DFT results

Task: estimate the r2SCAN+rVV10 result for antipolar orthorhombic (Pbca) HfO2 with Gd on 6.25% of the cation sites and compensating vacancies on 1.56% of the O sites (clamped to the polar phase's (111) plane at -1% biaxial strain, in its own lowest orientation, one quasi-random Hf30Gd2O63 cell).
Answer: average effective coordination number of Gd 6.9, average bond length of Gd 2.306 Å, average effective coordination number of Hf 6.7, average bond length of Hf 2.122 Å, average effective coordination number of O 3.4 and average bond length of O 2.127 Å